DFT results

Ti2N2O in Cmc2_1; SevenNet-0+D3(BJ) (machine-learned potential); mean atomic volume 15.3 Å³/atom
SnLi4SiP4 in Amm2; PBEsol; mean atomic volume 18.0 Å³/atom